Relaxed structures from a DFT study of interstitial N at the 1/2⟨110⟩ edge dislocation in Ag (Fm-3m)

They can include metastable forms and reference structures, such as a clean host or a free molecule. Learned potentials proposed many of the starting structures, and made any amorphous part.

The defect in the dipole's cell (Ag744N), relaxed in PBEsol with the first 498 atoms held:
745
Lattice="44.7243 0 0 0.0742 28.0606 2.4825 0 0 9.93" pbc="T T T"
Ag 2.851 1.278 0.74
Ag 17.828 1.309 0.727
Ag 5.831 1.37 0.713
Ag 8.823 1.406 0.7
Ag 11.834 1.407 0.698
Ag 14.84 1.382 0.706
Ag 21.371 8.113 0.733
Ag 35.686 0.871 0.828
Ag 38.652 0.923 0.821
Ag 41.619 1.02 0.801
Ag 44.594 1.149 0.772
Ag 2.205 8.219 0.763
Ag 18.615 8.267 0.823
Ag 4.942 8.344 0.886
Ag 15.89 8.344 0.969
Ag 7.666 8.354 1.034
Ag 10.408 8.318 1.119
Ag 13.159 8.323 1.093
Ag 7.291 3.689 1.427
Ag 10.323 3.689 1.405
Ag 13.361 3.683 1.412
Ag 16.388 3.652 1.448
Ag 1.283 3.509 1.516
Ag 19.396 3.549 1.497
Ag 4.277 3.631 1.471
Ag 31.339 10.193 1.513
Ag 34.165 10.188 1.512
Ag 36.99 10.206 1.524
Ag 39.812 10.262 1.542
Ag 34.188 3.17 1.587
Ag 37.128 3.201 1.586
Ag 40.073 3.27 1.574
Ag 43.03 3.377 1.551
Ag 22.903 10.407 1.585
Ag 42.62 10.367 1.566
Ag 0.684 10.513 1.605
Ag 20.121 10.562 1.635
Ag 39.712 17.345 1.584
Ag 3.462 10.659 1.667
Ag 6.243 10.733 1.748
Ag 17.342 10.686 1.708
Ag 42.49 17.479 1.653
Ag 0.55 17.631 1.697
Ag 3.353 17.748 1.724
Ag 6.171 17.817 1.743
Ag 14.646 17.824 1.748
Ag 9.02 10.729 1.817
Ag 11.79 10.718 1.832
Ag 14.562 10.723 1.789
Ag 8.997 17.844 1.758
Ag 11.822 17.844 1.761
Ag 8.808 5.973 2.09
Ag 11.844 5.965 2.076
Ag 14.892 5.957 2.115
Ag 17.975 5.896 2.209
Ag 5.738 5.956 2.161
Ag 41.464 5.625 2.344
Ag 23.972 5.651 2.331
Ag 44.409 5.737 2.311
Ag 21.005 5.773 2.288
Ag 2.676 5.865 2.253
Ag 38.246 19.675 2.345
Ag 29.819 5.511 2.363
Ag 32.726 5.492 2.366
Ag 35.631 5.503 2.367
Ag 38.542 5.545 2.361
Ag 26.904 5.562 2.354
Ag 35.565 12.558 2.35
Ag 38.371 12.588 2.378
Ag 41.173 12.672 2.41
Ag 43.964 12.809 2.443
Ag 7.437 27.154 2.445
Ag 10.408 27.176 2.444
Ag 13.383 27.163 2.445
Ag 2.026 12.96 2.481
Ag 18.78 12.996 2.5
Ag 4.818 13.067 2.527
Ag 40.976 19.775 2.482
Ag 40.269 26.726 2.541
Ag 43.249 26.849 2.509
Ag 1.503 26.981 2.479
Ag 4.472 27.089 2.455
Ag 16.354 27.112 2.452
Ag 7.614 13.105 2.576
Ag 10.404 13.104 2.605
Ag 13.193 13.098 2.594
Ag 15.985 13.076 2.55
Ag 43.745 19.926 2.555
Ag 1.839 20.052 2.575
Ag 4.688 20.14 2.578
Ag 7.549 20.188 2.581
Ag 10.413 20.203 2.584
Ag 13.275 20.193 2.583
Ag 37.287 26.649 2.564
Ag 1.36 1.215 3.238
Ag 4.34 1.331 3.207
Ag 7.325 1.394 3.187
Ag 10.328 1.41 3.181
Ag 13.339 1.399 3.183
Ag 16.335 1.353 3.197
Ag 31.307 7.837 3.17
Ag 34.17 7.833 3.171
Ag 25.595 7.933 3.179
Ag 28.447 7.867 3.174
Ag 37.033 7.854 3.174
Ag 39.893 7.911 3.177
Ag 22.768 8.042 3.195
Ag 42.737 8.008 3.181
Ag 0.821 8.142 3.21
Ag 36.953 14.933 3.188
Ag 39.749 14.986 3.238
Ag 37.169 0.891 3.308
Ag 40.134 0.966 3.295
Ag 43.105 1.082 3.269
Ag 19.987 8.192 3.252
Ag 3.578 8.291 3.299
Ag 42.539 15.107 3.282
Ag 0.601 15.26 3.319
Ag 17.251 8.322 3.375
Ag 6.304 8.363 3.445
Ag 3.395 15.386 3.351
Ag 6.198 15.457 3.383
Ag 9.004 15.478 3.409
Ag 11.808 15.476 3.415
Ag 14.612 15.46 3.395
Ag 0.195 22.325 3.434
Ag 3.134 22.431 3.405
Ag 6.052 22.502 3.391
Ag 8.961 22.537 3.387
Ag 11.866 22.54 3.388
Ag 14.774 22.515 3.392
Ag 14.527 8.338 3.522
Ag 41.941 22.197 3.485
Ag 9.034 8.334 3.572
Ag 11.785 8.315 3.603
Ag 38.895 22.092 3.571
Ag 5.781 3.67 3.93
Ag 8.806 3.692 3.894
Ag 11.843 3.686 3.887
Ag 14.876 3.675 3.91
Ag 41.549 3.32 4.047
Ag 44.516 3.442 4.017
Ag 20.892 3.481 4.002
Ag 2.778 3.575 3.977
Ag 17.894 3.609 3.955
Ag 32.752 10.188 3.993
Ag 35.578 10.193 3.999
Ag 38.402 10.228 4.015
Ag 41.218 10.309 4.035
Ag 38.321 17.31 4.025
Ag 32.718 3.168 4.068
Ag 35.658 3.181 4.069
Ag 38.599 3.23 4.064
Ag 44.016 10.436 4.065
Ag 21.511 10.482 4.09
Ag 2.073 10.59 4.115
Ag 41.101 17.405 4.104
Ag 18.733 10.634 4.151
Ag 4.852 10.708 4.189
Ag 15.952 10.715 4.233
Ag 43.88 17.557 4.16
Ag 1.949 17.695 4.195
Ag 4.76 17.789 4.216
Ag 7.584 17.835 4.234
Ag 10.41 17.846 4.244
Ag 13.234 17.837 4.239
Ag 43.327 24.556 4.23
Ag 1.575 24.684 4.197
Ag 4.529 24.784 4.176
Ag 7.472 24.844 4.168
Ag 10.412 24.866 4.168
Ag 13.353 24.854 4.169
Ag 7.633 10.738 4.27
Ag 10.406 10.721 4.314
Ag 13.175 10.72 4.3
Ag 40.337 24.427 4.273
Ag 16.433 5.937 4.64
Ag 7.278 5.972 4.6
Ag 10.327 5.968 4.559
Ag 13.363 5.963 4.571
Ag 19.499 5.839 4.736
Ag 4.199 5.92 4.693
Ag 28.363 5.532 4.842
Ag 31.273 5.498 4.847
Ag 34.178 5.494 4.849
Ag 37.086 5.52 4.848
Ag 25.441 5.602 4.827
Ag 40.001 5.581 4.837
Ag 22.495 5.708 4.795
Ag 42.932 5.678 4.812
Ag 1.173 5.801 4.769
Ag 36.968 12.568 4.845
Ag 39.773 12.623 4.877
Ag 42.57 12.736 4.909
Ag 0.633 12.886 4.944
Ag 39.609 19.711 4.902
Ag 2.988 27.04 4.948
Ag 5.954 27.127 4.931
Ag 14.869 27.143 4.93
Ag 8.922 27.17 4.926
Ag 11.896 27.174 4.927
Ag 3.421 13.022 4.986
Ag 17.383 13.045 5.007
Ag 6.216 13.094 5.035
Ag 42.354 19.851 5.01
Ag 38.779 26.68 5.037
Ag 41.759 26.784 5.008
Ag 44.739 26.916 4.976
Ag 9.01 13.107 5.078
Ag 11.798 13.101 5.087
Ag 14.588 13.092 5.058
Ag 0.425 19.994 5.052
Ag 3.261 20.101 5.06
Ag 6.118 20.168 5.062
Ag 8.981 20.199 5.065
Ag 11.844 20.201 5.067
Ag 14.705 20.178 5.064
Ag 44.594 1.149 5.736
Ag 2.851 1.278 5.705
Ag 17.828 1.309 5.692
Ag 5.831 1.37 5.678
Ag 8.823 1.406 5.665
Ag 11.834 1.407 5.663
Ag 14.84 1.382 5.671
Ag 29.877 7.848 5.654
Ag 32.739 7.832 5.652
Ag 35.602 7.84 5.655
Ag 27.019 7.895 5.659
Ag 38.464 7.878 5.658
Ag 24.177 7.982 5.667
Ag 41.318 7.954 5.66
Ag 21.371 8.113 5.698
Ag 44.147 8.07 5.673
Ag 2.206 8.219 5.728
Ag 38.352 14.95 5.695
Ag 41.145 15.039 5.744
Ag 35.686 0.87 5.793
Ag 38.651 0.923 5.786
Ag 41.619 1.02 5.766
Ag 18.615 8.267 5.788
Ag 43.932 15.184 5.784
Ag 1.997 15.329 5.818
Ag 4.796 15.429 5.849
Ag 4.942 8.344 5.851
Ag 15.89 8.344 5.934
Ag 16.013 15.44 5.86
Ag 7.601 15.472 5.88
Ag 10.407 15.479 5.898
Ag 13.21 15.471 5.89
Ag 43.437 22.262 5.939
Ag 1.668 22.382 5.9
Ag 4.594 22.471 5.879
Ag 7.507 22.523 5.871
Ag 10.414 22.542 5.87
Ag 13.32 22.531 5.872
Ag 7.666 8.354 5.999
Ag 40.428 22.137 6.005
Ag 10.408 8.318 6.084
Ag 13.159 8.323 6.058
Ag 4.277 3.631 6.436
Ag 7.291 3.689 6.392
Ag 10.324 3.689 6.37
Ag 13.361 3.683 6.378
Ag 16.388 3.652 6.413
Ag 40.073 3.27 6.54
Ag 43.03 3.377 6.516
Ag 1.283 3.509 6.481
Ag 19.396 3.549 6.462
Ag 31.34 10.193 6.478
Ag 34.165 10.188 6.477
Ag 36.99 10.206 6.489
Ag 39.812 10.262 6.507
Ag 42.62 10.367 6.531
Ag 39.712 17.345 6.549
Ag 34.188 3.17 6.552
Ag 37.128 3.201 6.55
Ag 22.903 10.407 6.55
Ag 0.684 10.512 6.57
Ag 20.121 10.562 6.6
Ag 3.462 10.659 6.632
Ag 42.49 17.479 6.618
Ag 8.942 24.859 6.65
Ag 6.243 10.733 6.713
Ag 17.343 10.687 6.673
Ag 0.55 17.631 6.662
Ag 3.353 17.748 6.689
Ag 6.171 17.817 6.708
Ag 8.997 17.844 6.723
Ag 11.822 17.844 6.725
Ag 14.646 17.824 6.713
Ag 41.834 24.489 6.733
Ag 0.092 24.622 6.695
Ag 3.054 24.738 6.667
Ag 6.001 24.819 6.653
Ag 14.825 24.834 6.654
Ag 11.883 24.864 6.651
Ag 9.02 10.73 6.781
Ag 11.79 10.718 6.797
Ag 14.563 10.723 6.754
Ag 38.835 24.379 6.779
Ag 11.843 5.965 7.041
Ag 5.738 5.956 7.126
Ag 8.807 5.973 7.055
Ag 14.893 5.957 7.08
Ag 2.676 5.865 7.218
Ag 17.974 5.896 7.174
Ag 29.819 5.511 7.328
Ag 32.726 5.492 7.331
Ag 35.631 5.503 7.332
Ag 38.542 5.546 7.326
Ag 26.904 5.562 7.319
Ag 41.464 5.625 7.309
Ag 23.972 5.651 7.296
Ag 44.409 5.737 7.276
Ag 21.005 5.773 7.252
Ag 35.565 12.558 7.314
Ag 38.371 12.589 7.343
Ag 38.246 19.675 7.31
Ag 41.173 12.673 7.375
Ag 43.964 12.809 7.408
Ag 2.026 12.96 7.446
Ag 40.976 19.775 7.447
Ag 1.503 26.981 7.444
Ag 4.472 27.089 7.42
Ag 16.354 27.112 7.416
Ag 7.437 27.154 7.41
Ag 10.408 27.176 7.409
Ag 13.383 27.163 7.411
Ag 18.78 12.996 7.465
Ag 4.818 13.067 7.492
Ag 7.614 13.105 7.541
Ag 15.985 13.076 7.515
Ag 43.745 19.926 7.52
Ag 1.839 20.052 7.54
Ag 4.688 20.14 7.543
Ag 7.549 20.188 7.546
Ag 10.413 20.203 7.549
Ag 13.275 20.193 7.548
Ag 37.287 26.649 7.529
Ag 40.269 26.726 7.506
Ag 43.249 26.849 7.474
Ag 10.404 13.104 7.57
Ag 13.192 13.098 7.559
Ag 10.327 1.41 8.146
Ag 13.339 1.398 8.148
Ag 31.307 7.837 8.135
Ag 34.17 7.833 8.136
Ag 25.595 7.933 8.144
Ag 28.447 7.867 8.139
Ag 37.033 7.854 8.139
Ag 39.893 7.911 8.141
Ag 42.737 8.008 8.146
Ag 43.105 1.082 8.234
Ag 1.36 1.215 8.203
Ag 4.34 1.331 8.172
Ag 7.325 1.394 8.152
Ag 16.335 1.353 8.162
Ag 22.768 8.043 8.16
Ag 0.821 8.142 8.175
Ag 19.987 8.192 8.217
Ag 36.954 14.932 8.153
Ag 39.749 14.986 8.203
Ag 42.539 15.107 8.247
Ag 37.169 0.891 8.273
Ag 40.134 0.966 8.26
Ag 3.578 8.291 8.264
Ag 17.251 8.322 8.34
Ag 0.601 15.26 8.284
Ag 3.395 15.386 8.316
Ag 6.198 15.457 8.348
Ag 6.304 8.363 8.41
Ag 9.004 15.478 8.374
Ag 11.808 15.476 8.38
Ag 14.612 15.46 8.36
Ag 41.941 22.198 8.45
Ag 0.196 22.325 8.399
Ag 3.134 22.43 8.37
Ag 6.052 22.502 8.356
Ag 8.961 22.537 8.352
Ag 11.866 22.54 8.353
Ag 14.774 22.515 8.357
Ag 9.034 8.333 8.537
Ag 14.527 8.338 8.487
Ag 38.895 22.092 8.536
Ag 11.785 8.315 8.568
Ag 2.778 3.575 8.942
Ag 17.894 3.609 8.92
Ag 5.782 3.67 8.895
Ag 8.805 3.692 8.86
Ag 11.843 3.686 8.852
Ag 14.877 3.675 8.874
Ag 32.718 3.168 9.033
Ag 35.658 3.181 9.034
Ag 38.599 3.23 9.029
Ag 41.55 3.319 9.012
Ag 44.516 3.442 8.982
Ag 20.893 3.481 8.967
Ag 32.752 10.188 8.958
Ag 35.578 10.193 8.964
Ag 38.402 10.228 8.98
Ag 41.218 10.309 9
Ag 44.016 10.436 9.03
Ag 38.321 17.309 8.989
Ag 21.51 10.483 9.055
Ag 2.073 10.59 9.08
Ag 18.732 10.634 9.116
Ag 41.101 17.405 9.068
Ag 43.88 17.557 9.124
Ag 4.529 24.783 9.141
Ag 7.472 24.844 9.133
Ag 10.413 24.866 9.133
Ag 13.353 24.854 9.134
Ag 4.852 10.708 9.154
Ag 7.633 10.737 9.235
Ag 15.952 10.715 9.198
Ag 1.949 17.695 9.159
Ag 4.761 17.789 9.18
Ag 7.584 17.835 9.198
Ag 10.41 17.847 9.208
Ag 13.234 17.837 9.203
Ag 40.337 24.427 9.238
Ag 43.327 24.556 9.195
Ag 1.575 24.684 9.162
Ag 10.405 10.721 9.279
Ag 13.175 10.721 9.265
Ag 10.328 5.968 9.524
Ag 13.363 5.963 9.535
Ag 16.434 5.937 9.606
Ag 7.278 5.973 9.566
Ag 1.173 5.801 9.734
Ag 19.5 5.839 9.701
Ag 4.199 5.92 9.658
Ag 28.363 5.532 9.807
Ag 31.273 5.498 9.812
Ag 34.178 5.494 9.814
Ag 37.086 5.52 9.813
Ag 25.441 5.602 9.792
Ag 40.001 5.581 9.802
Ag 22.495 5.708 9.76
Ag 42.932 5.678 9.777
Ag 36.968 12.568 9.81
Ag 39.773 12.623 9.842
Ag 42.57 12.736 9.874
Ag 0.633 12.886 9.909
Ag 39.609 19.711 9.866
Ag 44.739 26.916 9.94
Ag 2.988 27.04 9.912
Ag 5.954 27.127 9.895
Ag 14.869 27.143 9.894
Ag 8.921 27.17 9.89
Ag 11.896 27.174 9.892
Ag 3.421 13.022 9.951
Ag 17.383 13.045 9.972
Ag 6.216 13.094 10
Ag 9.01 13.106 10.043
Ag 14.588 13.092 10.023
Ag 42.354 19.851 9.974
Ag 0.425 19.994 10.016
Ag 3.261 20.101 10.024
Ag 6.118 20.168 10.026
Ag 8.981 20.199 10.029
Ag 11.844 20.201 10.031
Ag 14.705 20.178 10.028
Ag 38.779 26.68 10.001
Ag 41.759 26.784 9.972
Ag 11.798 13.101 10.052
Ag 29.877 7.848 10.619
Ag 32.739 7.832 10.617
Ag 35.602 7.84 10.62
Ag 27.019 7.895 10.624
Ag 38.464 7.878 10.623
Ag 24.177 7.982 10.632
Ag 41.318 7.954 10.625
Ag 44.147 8.07 10.638
Ag 38.352 14.95 10.66
Ag 41.145 15.039 10.708
Ag 43.932 15.184 10.748
Ag 1.997 15.329 10.782
Ag 4.796 15.429 10.813
Ag 16.014 15.439 10.824
Ag 7.601 15.472 10.844
Ag 4.595 22.471 10.843
Ag 7.507 22.523 10.835
Ag 10.414 22.542 10.834
Ag 13.32 22.531 10.836
Ag 10.406 15.479 10.862
Ag 13.21 15.471 10.854
Ag 43.437 22.262 10.903
Ag 1.668 22.382 10.864
Ag 40.428 22.137 10.969
Ag 3.054 24.739 11.631
Ag 6.002 24.819 11.617
Ag 14.825 24.834 11.618
Ag 8.943 24.859 11.614
Ag 11.883 24.864 11.615
Ag 38.835 24.379 11.743
Ag 41.834 24.489 11.697
Ag 0.092 24.622 11.659
Ag 26.772 0.938 0.816
Ag 29.737 0.886 0.826
Ag 32.731 0.883 0.837
Ag 23.803 1.046 0.791
Ag 20.817 1.186 0.759
Ag 22.388 3.411 1.538
Ag 28.519 10.221 1.526
Ag 28.302 3.214 1.582
Ag 31.243 3.179 1.584
Ag 25.354 3.292 1.567
Ag 25.704 10.283 1.553
Ag 25.814 17.325 1.574
Ag 23.036 17.493 1.621
Ag 20.253 17.66 1.673
Ag 17.455 17.768 1.714
Ag 30.008 19.732 2.192
Ag 32.766 19.714 2.159
Ag 35.517 19.676 2.22
Ag 29.958 12.575 2.346
Ag 32.76 12.557 2.336
Ag 27.245 19.713 2.307
Ag 27.157 12.607 2.381
Ag 24.359 12.694 2.421
Ag 24.507 19.768 2.445
Ag 21.567 12.847 2.451
Ag 21.76 19.958 2.522
Ag 25.303 26.746 2.525
Ag 22.313 26.881 2.5
Ag 19.327 27.019 2.47
Ag 18.961 20.083 2.559
Ag 16.127 20.157 2.575
Ag 34.318 26.642 2.585
Ag 28.289 26.666 2.554
Ag 31.342 26.683 2.599
Ag 31.369 14.942 3.145
Ag 19.322 1.254 3.225
Ag 34.159 14.924 3.151
Ag 25.787 15.003 3.237
Ag 28.579 14.961 3.178
Ag 28.256 0.903 3.306
Ag 31.229 0.87 3.308
Ag 34.213 0.871 3.319
Ag 25.29 0.988 3.287
Ag 22.311 1.115 3.257
Ag 22.994 15.133 3.272
Ag 20.206 15.293 3.309
Ag 17.411 15.404 3.353
Ag 20.627 22.362 3.428
Ag 17.689 22.46 3.402
Ag 23.621 22.225 3.492
Ag 26.728 22.133 3.617
Ag 32.848 22.067 3.703
Ag 35.849 22.052 3.655
Ag 29.888 22.093 3.759
Ag 29.99 17.331 3.932
Ag 32.765 17.313 3.917
Ag 23.874 3.348 4.037
Ag 27.11 10.248 4.021
Ag 29.928 10.206 4
Ag 35.539 17.291 3.952
Ag 27.211 17.357 3.997
Ag 26.831 3.247 4.059
Ag 29.775 3.191 4.066
Ag 24.301 10.336 4.051
Ag 24.426 17.421 4.084
Ag 21.645 17.585 4.13
Ag 18.856 17.72 4.176
Ag 16.05 17.8 4.214
Ag 22.229 24.59 4.222
Ag 19.253 24.72 4.191
Ag 16.297 24.807 4.175
Ag 28.285 24.372 4.303
Ag 37.34 24.353 4.324
Ag 25.238 24.452 4.253
Ag 34.341 24.35 4.365
Ag 31.351 24.382 4.392
Ag 31.389 19.718 4.649
Ag 28.628 19.718 4.704
Ag 34.146 19.694 4.662
Ag 28.557 12.59 4.843
Ag 31.359 12.564 4.82
Ag 34.163 12.551 4.822
Ag 25.893 19.74 4.85
Ag 36.884 19.663 4.761
Ag 25.757 12.647 4.883
Ag 22.961 12.77 4.916
Ag 17.841 27.071 4.941
Ag 20.171 12.924 4.954
Ag 23.148 19.873 4.963
Ag 20.369 20.023 5.025
Ag 17.547 20.124 5.049
Ag 29.794 26.646 5.049
Ag 26.8 26.692 5.029
Ag 23.812 26.809 4.996
Ag 20.819 26.954 4.966
Ag 32.826 26.649 5.078
Ag 35.808 26.638 5.063
Ag 29.977 14.949 5.636
Ag 32.766 14.928 5.626
Ag 35.556 14.923 5.649
Ag 20.817 1.186 5.723
Ag 27.184 14.982 5.682
Ag 24.387 15.062 5.737
Ag 26.774 0.938 5.781
Ag 29.741 0.881 5.789
Ag 32.717 0.864 5.794
Ag 23.802 1.049 5.756
Ag 21.595 15.21 5.769
Ag 18.808 15.356 5.812
Ag 22.111 22.293 5.925
Ag 19.156 22.414 5.895
Ag 16.231 22.492 5.878
Ag 25.143 22.169 5.998
Ag 28.268 22.089 6.124
Ag 37.369 22.061 6.097
Ag 31.34 22.073 6.199
Ag 34.334 22.055 6.165
Ag 28.604 17.322 6.444
Ag 31.379 17.32 6.4
Ag 34.151 17.3 6.412
Ag 28.304 3.216 6.545
Ag 31.246 3.177 6.549
Ag 25.355 3.294 6.532
Ag 22.388 3.411 6.504
Ag 28.52 10.221 6.49
Ag 25.705 10.284 6.516
Ag 36.929 17.291 6.467
Ag 25.814 17.362 6.529
Ag 23.025 17.492 6.583
Ag 20.248 17.658 6.637
Ag 17.454 17.767 6.678
Ag 23.73 24.516 6.716
Ag 20.738 24.656 6.686
Ag 17.774 24.768 6.663
Ag 35.837 24.34 6.829
Ag 26.75 24.396 6.766
Ag 29.785 24.359 6.823
Ag 32.831 24.355 6.859
Ag 29.996 19.722 7.142
Ag 32.764 19.708 7.126
Ag 27.256 19.687 7.249
Ag 35.515 19.675 7.186
Ag 27.16 12.607 7.34
Ag 29.962 12.573 7.309
Ag 32.76 12.56 7.303
Ag 24.357 12.691 7.379
Ag 21.562 12.839 7.414
Ag 24.507 19.785 7.369
Ag 19.329 27.016 7.434
Ag 21.758 19.952 7.482
Ag 18.958 20.079 7.521
Ag 16.125 20.156 7.539
Ag 31.298 26.636 7.54
Ag 25.303 26.747 7.493
Ag 28.292 26.658 7.526
Ag 22.315 26.881 7.461
Ag 34.309 26.632 7.552
Ag 28.587 14.945 8.14
Ag 34.16 14.925 8.117
Ag 31.369 14.95 8.111
Ag 22.31 1.117 8.224
Ag 19.324 1.252 8.189
Ag 25.786 14.981 8.19
Ag 22.982 15.107 8.23
Ag 28.254 0.907 8.266
Ag 31.23 0.875 8.274
Ag 34.205 0.865 8.276
Ag 25.29 0.99 8.25
Ag 20.201 15.289 8.274
Ag 17.41 15.405 8.319
Ag 23.59 22.221 8.42
Ag 20.626 22.358 8.391
Ag 17.69 22.458 8.367
Ag 26.661 22.139 8.465
Ag 29.825 22.087 8.632
Ag 35.846 22.051 8.618
Ag 32.835 22.063 8.659
Ag 29.985 17.346 8.903
Ag 32.763 17.316 8.883
Ag 35.539 17.291 8.917
Ag 26.831 3.248 9.025
Ag 29.774 3.192 9.031
Ag 23.875 3.347 9.003
Ag 27.111 10.246 8.984
Ag 29.93 10.205 8.964
Ag 24.302 10.333 9.014
Ag 27.219 17.287 8.958
Ag 24.394 17.353 9.025
Ag 21.631 17.577 9.095
Ag 18.85 17.72 9.143
Ag 16.299 24.807 9.139
Ag 16.048 17.8 9.179
Ag 25.219 24.454 9.223
Ag 22.229 24.589 9.182
Ag 19.256 24.717 9.156
Ag 34.332 24.344 9.326
Ag 28.279 24.365 9.293
Ag 31.31 24.359 9.325
Ag 37.339 24.353 9.287
Ag 31.368 19.732 9.606
Ag 34.136 19.695 9.626
Ag 28.614 19.722 9.672
Ag 36.879 19.663 9.724
Ag 25.757 12.634 9.846
Ag 28.56 12.582 9.808
Ag 31.36 12.566 9.785
Ag 34.162 12.556 9.788
Ag 25.786 19.524 9.763
Ag 22.96 12.759 9.881
Ag 20.173 12.926 9.921
Ag 23.11 19.867 9.933
Ag 20.822 26.951 9.931
Ag 17.842 27.07 9.906
Ag 20.353 20.024 9.991
Ag 17.542 20.126 10.015
Ag 32.804 26.634 10.03
Ag 35.802 26.636 10.024
Ag 26.797 26.688 9.992
Ag 29.797 26.652 10.017
Ag 23.805 26.815 9.961
N 26.926 21.175 10.438
Ag 32.762 14.937 10.591
Ag 35.554 14.924 10.614
Ag 29.976 14.951 10.605
Ag 24.387 15.037 10.703
Ag 27.186 14.957 10.653
Ag 21.601 15.212 10.736
Ag 18.811 15.356 10.779
Ag 16.231 22.493 10.844
Ag 22.111 22.302 10.898
Ag 19.156 22.418 10.861
Ag 25.035 22.165 10.975
Ag 31.391 22.089 11.149
Ag 34.345 22.056 11.126
Ag 37.371 22.06 11.061
Ag 28.566 22.215 11.248
Ag 28.598 17.332 11.41
Ag 31.373 17.33 11.367
Ag 34.148 17.304 11.375
Ag 36.928 17.292 11.433
Ag 17.771 24.77 11.628
Ag 26.745 24.386 11.737
Ag 23.72 24.521 11.689
Ag 20.734 24.662 11.653
Ag 35.842 24.342 11.792
Ag 29.9 24.448 11.84
Ag 32.855 24.371 11.821
